Calculated properties

1. LuGa2AlO6 (R3), on the lattice of ScGa2AlO6: DFT (PBE) CBM effective mass 0.34 m₀
2. cubic ZrO2: LAK CBM effective mass 0.92 m₀
3. orthorhombic MgHgZnTe3 (Imm2), uniaxially strained by +1% along [010]: PBEsol+U CBM effective mass 0.07 m₀
4. GeO, two-dimensional (2D) nanosheet: DFT (PBE) CBM effective mass 0.52 m₀